Computed values

Task: estimate the HSE result for monoclinic BaWN₃ in C2, monoclinic.
Answer: calculated direct band gap 2.25 eV, calculated band gap with SOC 1.62 eV and calculated SOC-corrected minimum direct gap 2.26 eV